| formula | space group | method | mass per unit volume [g/cc] | ΔE vs. competing phases [meV/atom] |
|---|---|---|---|---|
| La3Cu28TiO48 | P1 | r2SCAN+U | 6.48 | 128 |